a shorted capacitor of wurtzite Al0.67Sc0.33N (0001) between Pt(111) electrodes, 8 cation planes thick, ordered alloy with zigzag chains of the rarer cation, fcc Pt strained to fit the film, single domain, with 1 N added for each outermost cation at its top interface, polarized toward the top interface by HSE06 band edges on the r²SCAN+rVV10 line-up (remark: this method missed its lab check) -> n-type Schottky barrier with polarisation pointing away from the interface 2.10 eV, conduction-band offset from the electrode Fermi level (P toward the interface) 2.08 eV, p-type SBH (polarization away from the interface) 2.05 eV, hole Schottky barrier height with polarization pointing toward the interface 2.06 eV
4H-SiC, Rh on the C site, 4H polytype, quasi-cubic (k) C site, charge +1, no free-carrier scattering, 1e20 defects/cm³, averaged over directions by HSE06 (partly with r²SCAN force constants) + T-matrix and Boltzmann transport (remark: the same calculation in r2SCAN missed its lab check on dopants that give free carriers; from a small supercell, whose images affect the defect strongly) -> κ_L (300 K, defect mass perturbation only) 175 W m⁻¹ K⁻¹
beta-Ga2O3 in C2/m, Fe on the Ga site, charge +1, spin 2, on the Ga site with 6 O at a mean 2.00 Å, about C1 symmetry, nucleus: O with 3 Ga at 1.90 to 2.18 Å and 1 Fe at 1.91 Å, 1.91 Å from the atom with the most spin by r²SCAN on HSE06 geometries (remark: the ground state is unsure) -> electric quadrupole interaction constant eQV_zz/h of O-17 -3.49 MHz, ∫(ρ↑ − ρ↓) dV over the atom's Voronoi cell -0.006 electrons
monoclinic HfO2(001) on amorphous SiO2, O vacancy (charge -1; spin moment 1 μB; 0.5 Å into the monoclinic HfO2 from the interface; nearest its centre are Si at 1.8 Å, Hf at 2.0 Å and Hf at 2.4 Å) in a stack by PBEsol on HSE06 geometries (remark: atoms' shifts narrowly missed their lab check; one small model of the interface) -> defect-induced Si 2p BE shift in the initial-state approximation (one atom, 1.8 Å from the defect center) -1.71 eV, defect-induced Hf 4f BE shift in the initial-state approximation (one atom, 2.0 Å from the defect center) -1.03 eV, defect-induced Hf 4f BE shift in the initial-state approximation (one atom, 2.4 Å from the defect center) -0.50 eV, defect-induced O 1s BE shift in the initial-state approximation (one atom, 2.4 Å from the defect center) -0.32 eV, defect-induced O 1s BE shift in the initial-state approximation (one atom, 2.6 Å from the defect center) -0.75 eV, defect-induced O 1s XPS binding energy shift in the initial-state approximation for the one atom of the lower-valued of 2 types located 2.8 Å from the center of the defect -0.92 eV
polar o-ZrO2 co-doped on the cation sublattice with Y (12.5%) and Ta (12.5%), stress-free, one quasi-random Zr24Y4Ta4O64 cell, single domain, axis 1 the long one and 3 along the polarization as counted from fluorite by hybrid DFT (HSE06) (remark: not checked against measurements) -> piezoelectric coefficient d33 -2.4 pm/V, piezoelectric coefficient d31 -8.1 pm/V, piezoelectric coefficient d32 -2.2 pm/V, piezoelectric coefficient d15 -5.9 pm/V, piezoelectric coefficient d24 7.6 pm/V, piezoelectric strain coefficient d33,f of a laterally clamped film, along c -4.72 pm/V
amorphous phase of In-Ga-Zn-O with 1:2:1 cation stoichiometry, In atom (neighbours O at 2.09, 2.12, 2.16, 2.18, 2.19 and 2.21 Å; nearest metal Ga at 2.92 Å; 3.28 Å from the defect) at interstitial H (charge 0; as H on metal; nearest metals Zn at 1.8 Å, Ga at 2.2 Å, In at 3.2 Å, In at 3.3 Å and Ga at 3.3 Å) by HSE06 on r²SCAN geometries (remark: a learned potential made the glass; the structure isn't a minimum in HSE06; this form is never the stable one in HSE06) -> s-projected atomic spin population (PAW sphere) -0.001 electrons, on-site p spin magnetisation within the PAW radius -0.001 electrons, l = 2 spin population in the atom's PAW augmentation sphere 0.000 electrons
electron-attachment-induced fragmentation of vapor-phase AlHBr into AlBr⁻ and neutral H by CCSD(T)//ωB97X-D3(BJ) (remark: not checked against measurements) -> thermochemical threshold at 0 K 1.22 eV
one Pt atom on a free-standing 1H-MoS2 sheet with a MoS3 vacancy complex cut from the top side, three S neighbours of the missing Mo being absent by r²SCAN+rVV10 (remark: this method missed its lab check) -> E_bind at the most favourable binding site, free-atom reference, positive when bound 6.88 eV, transition-state energy relative to the isolated atom, for passage through the sheet -5.01 eV, energy relative to bulk Pt at its deepest site -0.77 eV, formation energy of the pass-through transition state, referenced to bulk Pt 1.10 eV, energy relative to an adatom on the pristine sheet at its deepest site -3.76 eV, ΔE_TS for passing through the sheet (ref. adatom on pristine sheet) -1.90 eV
amorphous InGaZnO4, O atom (bonded to 2 In and 1 Ga; to 2 In, 1 Ga and 1 Zn without the defect; 3.93 Å from the defect) at interstitial H (charge -1; as a hydroxyl; nearest metals Ga at 2.3 Å, In at 2.4 Å, Ga at 2.4 Å, Ga at 2.6 Å and In at 3.0 Å) by LAK on r²SCAN geometries (remark: such values missed their lab check; a learned potential made the glass; metals trap two of the electrons, and in HSE06 such forms are almost never as stable as charge +1; includes a lasting rearrangement of the glass) -> ¹⁷O QCC (C_Q) 4.45 MHz
gas-phase reaction Al(CH3CH(CH3)O)(C2H5)2 → Al(C2H5)2(CH3) + CH3CHO by ωB97M(2)//PBE0-D3(BJ) (remark: the same calculation in ωB97M-V missed its lab check on main-group barriers; the saddle lies below the separated products) -> enthalpy of activation at 298 K for a single step 162.5 kJ/mol
hydroxylated m-HfO2(-111) with 2.3 terminal and 2.3 bridging OH groups per nm², band of the bend of OH bonded to two Hf (the 2nd highest in wavenumber of 4 such; one mode per cell) at the reacting site after the step O-H* + Hf(OMe)4 → O-Hf(OMe)3* + MeOH, 1.3 nm² cell by DFT (PBEsol) (remark: not checked against measurements; the product may have lower forms) -> infrared intensity I_⊥ (per cell, field perpendicular to the surface plane) 0.5 km/mol
bixbyite In2O3 in Ia-3, V on In's site, C2-symmetric In site, charge +2, no free-carrier scattering, 1e20 defects/cm³ by PBEsol (partly with r²SCAN force constants) + T-matrix and Boltzmann transport (remark: the same calculation in r2SCAN missed its lab check on dopants that give free carriers; the defect's scattering is probably a little low) -> phonon thermal conductivity at 300 K with defect-induced force-constant changes but no mass difference 10.6 W m⁻¹ K⁻¹
Y-doped t-ZrO2 (P42/nmc, 6.25% cation substitution, 1.56% of O sites vacant for charge compensation, dopants filling successive cation planes normal to the polar-phase c axis), stress-free, Zr30Y2O63 cell by HSE06 on r²SCAN+rVV10 geometries (remark: not checked against measurements) -> theoretical energy band gap (counting any defect levels) 5.57 eV
uncovered (111) face of copper, surface Cu atom (bonded to 9 Cu, and to N of the adsorbate; 0.1 Å above the adsorbate-free surface's top heavy atom; one of 3 alike) beside intact adsorbed NO, coverage 1.14 per nm² by RPBE ΔSCF on r²SCAN+rVV10 geometries -> BE(Cu 2p3/2) relative to the Fermi edge with single-line experimental calibration 932.80 eV, XPS chemical shift of Cu 2p3/2 from the substrate component -0.01 eV
gas-phase reaction SiH3(NsBu2) → SiH3 + NsBu2 by PBE0-D3(BJ) (remark: not checked against measurements) -> enthalpy of bond dissociation at 298 K 343.2 kJ/mol, entropy of reaction at 298 K and 1 bar 171 J/(mol K)
single Cu adatom on Mo(110) with Mn in a quarter of its top layer by DFT (PBEsol) (remark: the added element's arrangement is assumed) -> minimum adatom–Mn distance in the ground-state adsorption geometry 2.37 Å, perpendicular height over the clean surface's highest atom, in the most favorable site 1.72 Å, net atomic charge from Bader analysis at the most stable site -0.27 e, absolute Hirshfeld spin moment of the adatom at its most stable site 0.05 μB